According to PBE0-D3(BJ)//ωB97X-D3(BJ), the product complex for the gas-phase ligand-exchange reaction SnCl₂ + Al(C₂H₅)₃ → Sn(C₂H₅)Cl + Al(C₂H₅)₂Cl (2S+1 = 1) (remark: not checked against measurements) has an enthalpy minus the summed enthalpies of the isolated reactants, all at 298 K of -151.3 kJ/mol.